Task: estimate the r²SCAN+rVV10 result for a bilayer of H-MoSTe (S-Mo-Te from the bottom) sliding from AbA BaB to AbA CbC stacking (sites lettered from the bottom, anions in capitals) (remark: not checked against measurements; rough, as the gap is nearly or fully closed).
Answer: peak interlayer shear stress (out of AbA BaB stacking) 571 MPa

Q: What does DFT (LDA) give for a bilayer of WSiGeN4 (N-Si-N-W-N-Ge-N from the bottom) on MoSi2N4 sliding from AbBcBbA BaAcAaB to AbBcBbA CbBaBbC stacking (sites lettered from the bottom, anions in capitals, strained to a common lattice) (remark: not checked against measurements)?
A: The peak interlayer shear stress (out of AbBcBbA BaAcAaB stacking) is 1277 MPa.